Computed values

Calculations on palmierite-type Ba3Nb2O8 (compare: mixture) with LDA yield a calculated band gap in LDA of 4.56 eV.